DFT results

[HSEsol] In3Al3P2Sb4 (P1), neutral P antisite on the Al site (site 1 of 3), 24-atom supercell: calculated widest gap in the density of states around EF = 0.258 eV, calculated occupied-unoccupied gap = 0.258 eV
[HSE] SnGe2Se2Te (Cmc21): V/N = 28.6 Å^3/atom
[GGA-PBEsol] Cd3STe2 (P3m1), Ag substituting for Cd (next to 1 S and 3 Te), 16.7% Ag: calculated occupied-unoccupied gap = 0.000 eV
[HSE] Ga2AlPAs2 (C2), Pb substituting for Ga (next to 3 As and 1 P), 1 in 12: calculated widest gap in the density of states around EF = 1.096 eV, calculated occupied-unoccupied gap = 0.000 eV